DFT results

Calculations on Mo-site Si in the (112)[1$\bar{1}$0] symmetric tilt GB of MoSi$_2$ (C11b) (1.22 solute atoms per nm²) with r²SCAN (remark: not checked against measurements) yield a segregation energy from the same sort of site in bulk MoSi2 (negative if bound) (most stable site) of -2.39 eV.